{"compound": "ZrMoGe (100) surface", "space_group": "Pnma", "system": "10.5 Å thick film", "method": "HSE06", "theoretical Eg [eV]": 0.00}
{"compound": "AsSeS", "space_group": "P1", "method": "LC-ωPBE", "theoretical largest energy gap near the Fermi level [eV]": 7.188, "theoretical energy of the lowest unoccupied state relative to the highest occupied state [eV]": 7.188}